Calculated properties

When LaMg2Ag4 in I4/mmm is calculated with DFT-r2SCAN, the Mg quadrupolar coupling magnitude is 0.497 MHz, the highest Mg NQR frequency is 0.149 MHz, the electric field gradient V$_{zz}$ at Ag is 5.88 ×10²¹ V/m² and the η$_{Q}$(Ag) is 0.29. When CrPd$_{4}$Cu in P4/mmm, no. 123 is calculated with DFT-r2SCAN, the Cu quadrupolar coupling magnitude is 4.90 MHz and the highest Cu NQR frequency is 2.45 MHz. When C$_{10}$H$_{6}$Cl$_{4}$CuI$_{2}$N$_{2}$ in C2/m, no. 12 is calculated with r2SCAN+rVV10, the N quadrupolar coupling magnitude is 2.56 MHz, the highest N NQR frequency is 2.06 MHz, the electric field gradient V$_{zz}$ at I is 117 ×10²¹ V/m², the η$_{Q}$(I) is 0.08, the I quadrupolar coupling magnitude is 1949 MHz and the highest I NQR frequency is 584 MHz. When Ba2CaBi2CuF14 in C2/c is calculated with r2SCAN+U, the Ca quadrupolar coupling magnitude is 2.58 MHz, the highest Ca NQR frequency is 0.546 MHz, the electric field gradient V$_{zz}$ at Bi is 14.0 ×10²¹ V/m², the η$_{Q}$(Bi) is 0.57, the Bi quadrupolar coupling magnitude is 143 MHz and the highest Bi NQR frequency is 23.1 MHz. When C12H17NO5S in P-1 is calculated with r2SCAN+rVV10, the S quadrupolar coupling magnitude is 2.57 MHz and the highest S NQR frequency is 1.29 MHz. When MgPd$_{4}$ in I4/m, no. 87 is calculated with DFT-r2SCAN, the Pd quadrupolar coupling magnitude is 28.8 MHz and the highest Pd NQR frequency is 8.48 MHz. We ran DFT-r2SCAN on HfZr in Pmma, no. 51 and found that its Zr quadrupolar coupling magnitude is 20.2 MHz and its highest Zr NQR frequency is 6.02 MHz. We ran r2SCAN+rVV10 on C$_{24}$H$_{42}$Br$_{2}$N$_{2}$S$_{2}$Si$_{2}$ in P$\bar{1}$, no. 2 and found that its Br quadrupolar coupling magnitude is 571 MHz and its highest Br NQR frequency is 286 MHz. When TaMn$_{2}$Fe$_{5}$ in I4/mmm, no. 139 is calculated with DFT-r2SCAN, the Mn quadrupolar coupling magnitude is 14.4 MHz and the highest Mn NQR frequency is 4.33 MHz. When Cu$_{2}$NiF$_{9}$ in C2, no. 5 is calculated with r2SCAN+U, the Ni quadrupolar coupling magnitude is 61.2 MHz and the highest Ni NQR frequency is 30.8 MHz. When SrMnAl$_{9}$ in P6$_{3}$/mmc, no. 194 is calculated with DFT-r2SCAN, the Mn quadrupolar coupling magnitude is 19.8 MHz and the highest Mn NQR frequency is 5.94 MHz. When SrPt$_{3}$Bi$_{3}$ in P6$_{3}$/m, no. 176 is calculated with r2SCAN+rVV10, the Bi quadrupolar coupling magnitude is 207 MHz and the highest Bi NQR frequency is 34.6 MHz. We ran r2SCAN+rVV10 on C$_{16}$H$_{38}$I$_{2}$N$_{4}$O$_{2}$ in P$\bar{1}$, no. 2 and found that its I quadrupolar coupling magnitude is 98.5 MHz and its highest I NQR frequency is 27.6 MHz. We ran r2SCAN+U+rVV10 on K$_{3}$Na$_{3}$CoBr$_{8}$ in R$\bar{3}$m, no. 166 and found that its Na quadrupolar coupling magnitude is 0.868 MHz, its highest Na NQR frequency is 0.446 MHz, its electric field gradient V$_{zz}$ at Co is 7.21 ×10²¹ V/m², its η$_{Q}$(Co) is 0.00, its Co quadrupolar coupling magnitude is 73.2 MHz and its highest Co NQR frequency is 15.7 MHz. We ran DFT-r2SCAN on MgNi$_{3}$In$_{2}$ in P6/mmm, no. 191 and found that its Ni quadrupolar coupling magnitude is 10.5 MHz, its highest Ni NQR frequency is 5.46 MHz, its electric field gradient V$_{zz}$ at In is -18.6 ×10²¹ V/m², its η$_{Q}$(In) is 0.00, its In quadrupolar coupling magnitude is 346 MHz and its highest In NQR frequency is 57.7 MHz. We ran DFT-r2SCAN on TiNiRhPt in Pmmm, no. 47 and found that its Ni quadrupolar coupling magnitude is 3.95 MHz, its highest Ni NQR frequency is 2.23 MHz, its electric field gradient V$_{zz}$ at Rh is -5.96 ×10²¹ V/m² and its η$_{Q}$(Rh) is 0.65. When NiMnCl$_{4}$ in P2/m, no. 10 is calculated with r2SCAN+U+rVV10, the Mn quadrupolar coupling magnitude is 7.46 MHz and the highest Mn NQR frequency is 1.98 MHz. When Be(IO$_{3}$)$_{2}$ in C2/c, no. 15 is calculated with r2SCAN+rVV10, the I quadrupolar coupling magnitude is 985 MHz and the highest I NQR frequency is 295 MHz. We ran DFT-r2SCAN on K$_{2}$Ga$_{2}$As$_{2}$O$_{7}$ in P$\bar{3}$m1, no. 164 and found that its Ga quadrupolar coupling magnitude is 14.3 MHz, its highest Ga NQR frequency is 7.14 MHz, its electric field gradient V$_{zz}$ at As is -25.4 ×10²¹ V/m², its η$_{Q}$(As) is 0.00, its As quadrupolar coupling magnitude is 191 MHz and its highest As NQR frequency is 95.3 MHz. When LaGaZrO5 in C2/c is calculated with DFT-r2SCAN, the Ga quadrupolar coupling magnitude is 13.9 MHz, the highest Ga NQR frequency is 7.11 MHz, the electric field gradient V$_{zz}$ at Zr is -9.94 ×10²¹ V/m², the η$_{Q}$(Zr) is 0.71, the Zr quadrupolar coupling magnitude is 42.3 MHz and the highest Zr NQR frequency is 11.7 MHz. When CoAuSb2 in P-3m1 is calculated with DFT-r2SCAN, the Sb quadrupolar coupling magnitude is 139 MHz and the highest Sb NQR frequency is 41.6 MHz. We ran DFT-r2SCAN on MnRuP in Pnma and found that its Ru quadrupolar coupling magnitude is 39.1 MHz, its highest Ru NQR frequency is 11.4 MHz, its electric field gradient V$_{zz}$ at P is 3.88 ×10²¹ V/m² and its η$_{Q}$(P) is 0.60. We ran DFT-r2SCAN on CsKSb2O4 in C2 and found that its K quadrupolar coupling magnitude is 5.13 MHz and its highest K NQR frequency is 2.65 MHz. We ran DFT-r2SCAN on BaSrZn2 in P4/mmm and found that its Sr quadrupolar coupling magnitude is 10.5 MHz, its highest Sr NQR frequency is 1.75 MHz, its electric field gradient V$_{zz}$ at Zn is -0.21 ×10²¹ V/m², its η$_{Q}$(Zn) is 0.00, its Zn quadrupolar coupling magnitude is 0.608 MHz and its highest Zn NQR frequency is 0.182 MHz. When Ba$_{2}$InAl$_{7}$ in P$\bar{4}$m2, no. 115 is calculated with DFT-r2SCAN, the In quadrupolar coupling magnitude is 196 MHz and the highest In NQR frequency is 32.7 MHz. When Zr$_{4}$PdAl in I422, no. 97 is calculated with DFT-r2SCAN, the Pd quadrupolar coupling magnitude is 30.5 MHz, the highest Pd NQR frequency is 9.16 MHz, the electric field gradient V$_{zz}$ at Al is 1.52 ×10²¹ V/m², the η$_{Q}$(Al) is 0.00, the Al quadrupolar coupling magnitude is 5.37 MHz and the highest Al NQR frequency is 1.61 MHz. We ran DFT-r2SCAN on Hf$_{2}$Mo$_{3}$Al$_{4}$ in Fmmm, no. 69 and found that its Al quadrupolar coupling magnitude is 8.79 MHz and its highest Al NQR frequency is 2.54 MHz. We ran r2SCAN+U on MnAlO4 in I41md and found that its Al quadrupolar coupling magnitude is 2.05 MHz and its highest Al NQR frequency is 0.592 MHz. We ran DFT-r2SCAN on TiCu2Zn2 in Immm and found that its Cu quadrupolar coupling magnitude is 4.83 MHz, its highest Cu NQR frequency is 2.44 MHz, its electric field gradient V$_{zz}$ at Zn is 4.65 ×10²¹ V/m², its η$_{Q}$(Zn) is 0.60, its Zn quadrupolar coupling magnitude is 13.7 MHz and its highest Zn NQR frequency is 3.87 MHz. When NaTl$_{3}$Th$_{2}$Se$_{6}$ in C2/m, no. 12 is calculated with r2SCAN+rVV10, the Th quadrupolar coupling magnitude is 804 MHz and the highest Th NQR frequency is 234 MHz. When Sr2Au3ZnGe4 in P-4m2 is calculated with DFT-r2SCAN, the Zn quadrupolar coupling magnitude is 7.90 MHz and the highest Zn NQR frequency is 2.37 MHz. We ran DFT-r2SCAN on ScNi$_{2}$Ga$_{3}$ in P6/mmm, no. 191 and found that its Ni quadrupolar coupling magnitude is 5.48 MHz, its highest Ni NQR frequency is 2.74 MHz, its electric field gradient V$_{zz}$ at Ga is -7.94 ×10²¹ V/m², its η$_{Q}$(Ga) is 0.48, its Ga quadrupolar coupling magnitude is 32.8 MHz and its highest Ga NQR frequency is 17.0 MHz.